First-principles data

formula  space group  case  functional  result
NiSiO3  R-3  temperature: 300, mass of: Si, mass: 178.5  Boltzmann equation in r2SCAN+U, with Si's mass set to 178.5  average phonon linewidth-to-frequency ratio at room temperature from the r2SCAN+U Boltzmann transport equation with the mass of one element modified 1.20 %; interband tunnelling share of the lattice thermal conductivity at room temperature (Boltzmann equation, r²SCAN+U, modified mass for one element) 1.00 %; relative contribution of four-phonon processes to the scattering of heat-carrying modes at room temperature, from the r²SCAN+U Boltzmann transport equation with the atomic mass of one element modified 3.0 %; phonon mean free path at 50% cumulative lattice thermal conductivity at room temperature (BTE, r2SCAN+U, one element's mass changed) 99.9 nm
Al10ZnO16  R3m  -  hybrid DFT (HSE06)  calculated band-gap energy 6.41 eV
YSF(11-22) surface  P-6m2  -  DFT (r2SCAN)  ionization energy 5.73 eV
ilmenite-type VCuO3  R-3  gap: G0W0, wavelength: 589, thickness: 30  r2SCAN+U with independent particles and G0W0's gap  difference in optical absorption threshold between polarizations 0.09 eV; absorption coefficient at 589 nm 57.06 per μm; photovoltaic efficiency limit for an absorber thickness of 30 nm 9.4 %; IPA optical dielectric constant 22.36